Computed values

In4GaSbAs4 (space group I4mm) by DFT-PBE → formation energy 0.01 eV/atom